CsAuTe (Pmma) was studied in r2SCAN+rVV10, where its ρ_calc equals 6.48 g/cm³, its energy above the convex hull of competing phases equals -65 meV atom⁻¹ and its cohesion energy equals 3.14 eV/atom. LaSc2Se4 (Cmcm) was studied in DFT (r2SCAN), where its computed band gap equals 0.0 eV. Within DFT (r2SCAN), GeSi2O6 (C2/c) is found to have a net magnetic moment μ of 0.0 μ_B/atom. Cu2VO3(PO4) (Cm) was studied in r2SCAN+U+rVV10, where its shear modulus μ equals 35 GPa and its Young's modulus (Y) equals 94 GPa. Ba3In2O5Cl2 (I4/mmm) was studied in hybrid DFT (HSE06), where its min[E_CB2(k) − E_CB1(k)] for k near the CBM (HSE06, up to 5 eV) equals 1.03 eV. Within DFT (r2SCAN), LaSc2O4 (Cmcm) is found to have an incompressibility of 171 GPa. Within r2SCAN+rVV10, In2TeSe4 (I4/m) is found to have a volume of 28 Å3/atom. CaSb4O8 (P-1) was studied in DFT (r2SCAN), where its incompressibility equals 66 GPa. Within DFT (r2SCAN), Zr3Ta2C5 (R-3m) is found to have an enthalpy of formation of -0.9 eV/atom. Within DFT (r2SCAN), La2Si3O9 (P-1) is found to have a volume of 15 Å3/atom. Within hybrid DFT (HSE06), Ba24MoTe15O72 (P3m1) is found to have a computed SOC-corrected band gap of 4.48 eV. Within DFT (r2SCAN), KMgAsO4 (R-3) is found to have an elongation of the Wulff shape of 1, a flatness of the Wulff construction of 3.012, a surface area fraction of the dominant form on the equilibrium crystal shape of 62 %, a mean surface energy of the equilibrium morphology of 0.38 J/m2, an energy of formation of a 5 nm nanocrystal of -2.096 eV/atom and a Wadell sphericity of the Wulff polyhedron of 0.71.